First-principles data

Task: estimate the r2SCAN+rVV10 result for Nd$_{5}$B$_{4}$C$_{4}$S$_{5}$ [Cmce, orthorhombic].
Answer: calculated density 5.50 g cm⁻³, energy above the convex hull of competing phases 10 meV/atom and total DOS at the Fermi energy 0.07 per eV per atom

Task: estimate the DFT-r2SCAN result for the (10-1) facet of Ti$_{9}$N$_{7}$ (titanium nitride) [C2/m, monoclinic].
Answer: surface energy σ 1.72 J/m2

Q: What does the study of adsorption in HSE06 (starting from r2SCAN+rVV10's structures) give for a (10-1)-oriented Ca$_{2}$SbN$_{3}$ surface [C2/m, monoclinic]?
A: The ΔE_O* (HSE06) is 0.78 eV, the ΔE_S* (HSE06) is -0.96 eV and the HSE06 adsorption energy difference ΔE_O* − ΔE_S* is 1.74 eV.

Task: estimate the DFT-r2SCAN result for Ir$_{6}$ZnAl$_{5}$ intermetallic [P-3m1, trigonal].
Answer: shear modulus 137 GPa and E 348 GPa